Computed values

Calculations on a neutral As vacancy in Cu3AsTe4 in I-42m (32-atom cell, from the pure elements) with HSE06 (remark: doubtful: it includes the strain energy of another functional's geometry) yield a formation energy E_f of 2.29 eV. With rev-vdW-DF2, we obtain for a neutral Te interstitial in Cd5Zn3Se6Te2 in R3m (48-atom cell, from the pure elements) (remark: doubtful: it includes the strain energy of another functional's geometry) a formation energy E_f of 1.76 eV.